Calculated properties

Within r2SCAN meta-GGA, an O atom (bonded to 2 In, 1 Ga and 1 Zn at 1.88 to 2.25 Å) in amorphous InGaZnO4 (cooled at 3 K/ps) (defect-free, quenched sample 6) (remark: such values missed their lab check; a learned potential made the glass) is found to have an electric quadrupole coupling constant C_Q of the O-17 nucleus of -2.45 MHz and a quadrupolar asymmetry parameter ηQ of 0.80.
Within r²SCAN ΔSCF on r²SCAN+rVV10 geometries, a surface In atom (bonded to 5 O, and to Br of the adsorbate; 1.6 Å below the adsorbate-free surface's top heavy atom) beside reacted HBr (split into Br (on In) and H (on O)) on hydroxylated bixbyite In2O3(111), with 3.4 bridging OH per nm² (coverage 0.56 per nm²) (remark: its lab check passed, but had no case like this; its calibration, in a metal, may not carry over; other products may be lower) is found to have an EB(In 3d5/2) (adsorbate-free surface E_vac = 0, calibrated to one experimental line) of 448.88 eV.
The vacancy–sodium complex (Vac_O–Na_Zn) in wurtzite OZn (charge 0, spin 1/2, about Cs symmetry, nucleus: Zn with 3 O at 1.93 Å, 3.36 Å from the atom with the most spin) was studied in HSE06 hybrid DFT (remark: this charge is never the stable one; the isotropic part lacks core polarization), where its isotropic hyperfine coupling constant of ⁶⁷Zn equals 66.1 MHz and its Zn-67 anisotropic HFCC A_dip (A∥ = A_iso + 2A_dip) equals 5.82 MHz.
Within PBEsol on HSE06 geometries, an O vacancy with added Cl (charge +3; 0.5 Å into the amorphous SiO2 from the interface; nearest its centre are Cl at 0.0 Å, O at 1.7 Å and O at 2.4 Å) in a stack of layer of (100)-oriented o-Hf0.5Zr0.5O2 with an amorphous SiO2 underlayer (remark: atoms' shifts narrowly missed their lab check; one small model of the interface; the alloy is an ordered stand-in) is found to have an initial-state O 1s binding energy shift due to the defect, for a single atom 1.7 Å from the defect centre of 3.90 eV, an initial-state O 1s binding energy shift due to the defect, for a single atom 2.4 Å from the defect centre of 1.36 eV, an initial-state O 1s binding energy shift due to the defect, for a single atom 2.7 Å from the defect centre of 0.75 eV, an initial-state Hf 4f binding energy shift due to the defect, for a single atom 2.7 Å from the defect centre of 0.54 eV, a defect-induced Si 2p core-level binding energy shift (initial-state approximation, single atom at 3.0 Å from the defect centre, lower-valued of 2 groups there) of 0.87 eV and an initial-state ΔBE(Si 2p) due to the defect (single atom, higher ΔBE of 2 site types 3.0 Å from defect center) of 1.52 eV.